Calculated properties

HfVO4 in P21/m by PBE → crystal density 4.431 g/cc, avg. NN distance rNN 1.858 Å, lattice parameter a 6.206 Å, length of lattice vector b 3.858 Å, unit-cell parameter c 9.193 Å, conventional unit cell angle β 92.46 °
cubic ordered Ba0.75Sr0.25ZrO3 in Im-3m, No. 229 by PBE → crystal density 5.863 g/cc, avg. NN distance rNN 2.281 Å, lattice parameter a 8.427 Å, average nearest-neighbor distance around Ba (CN = 12) 2.985 Å, average nearest-neighbor distance around Sr (CN = 12) 2.964 Å
MnFePdNi3Pt2 in Amm2 by PBE → crystal density 12.30 g/cc, avg. NN distance rNN 2.590 Å, lattice parameter a 3.671 Å, length of lattice vector b 7.601 Å, unit-cell parameter c 7.583 Å, average nearest-neighbor distance around Ni (CN = 12) 2.643 Å
rhombohedral ordered Na0.5Li0.5Ta0.5Nb0.5O3 in R3, No. 146 by PBE → crystal density 5.651 g/cc, avg. NN distance rNN 1.976 Å, lattice parameter a 5.401 Å, unit-cell parameter c 13.95 Å, average nearest-neighbor distance around Nb (CN = 3) 1.903 Å, average nearest-neighbor distance around Ta (CN = 3) 1.912 Å
monoclinic Ge4BiSb3Se10 in Pm, No. 6 by PBEsol → crystal density 5.915 g/cc, avg. NN distance rNN 2.636 Å, lattice parameter a 8.942 Å, length of lattice vector b 5.668 Å, unit-cell parameter c 9.169 Å, conventional unit cell angle β 91.81 °
monoclinic SnGeTe3 in P2_1/c, No. 14 by rVV10 → crystal density 5.502 g/cc, avg. NN distance rNN 2.737 Å, lattice parameter a 7.996 Å, length of lattice vector b 11.13 Å, unit-cell parameter c 8.068 Å, conventional unit cell angle β 105.2 °
tetragonal HfZrGeTiO8 in I-4, No. 82 by PBEsol → crystal density 6.864 g/cc, avg. NN distance rNN 1.867 Å, lattice parameter a 4.901 Å, unit-cell parameter c 10.44 Å, average nearest-neighbor distance around Zr (CN = 4) 2.111 Å, average nearest-neighbor distance around Ge (CN = 4) 1.777 Å
Cu3ZnO4 in Pmmm by PBEsol → crystal density 7.167 g/cc, avg. NN distance rNN 2.077 Å, lattice parameter a 2.990 Å, length of lattice vector b 4.153 Å, unit-cell parameter c 5.970 Å, average nearest-neighbor distance around Cu (CN = 6) 2.102 Å